With HSE06, we obtain for (V_N + O) near the interface of GaN(0001) with overlying Al$_2$SiO$_5$ (d = 1.5 Å into GaN, interface 1: Ga-polar GaN(0001)/Al$_2$SiO$_5$) (remark: one site in one model; shallow levels aren't counted) a q (E$_{VBM}$ ≤ E$_F$ ≤ E$_{CBM}$, GaN) of 1 e.

Calculations on a gallium dangling bond bonded to three N with Zn substituted for the gallium atom, near the interface of SiO$_2$ on the polar faces of GaN (d = 0.7 Å into GaN, interface 1: Ga-polar GaN(0001)/SiO$_2$) with HISS (remark: one site in one model; shallow levels aren't counted) yield a q (E$_{VBM}$ ≤ E$_F$ ≤ E$_{CBM}$, GaN) of 0.00 e.

With r2SCAN, we obtain for a Ga dangling bond (backed by three N) with added OH near the interface of Si3N4 on the polar faces of GaN (0.6 Å into the GaN from interface 1, the Ga face, (0001), of GaN against Si3N4) (remark: one site in one model; shallow levels aren't counted; a lower structure may be missing; its depth differs with its charge) a q (E$_{VBM}$ ≤ E$_F$ ≤ E$_{CBM}$, GaN) of 0.00 e.